compound & space group & functional & elastic constant C44 [GPa] & highest zone-centre vibration of the computed cell [cm⁻¹] \\
\hline
Mn5CdTe & P4/mmm & MACE-MPA-0 (machine-learned potential) & 47.16 & 203.4 \\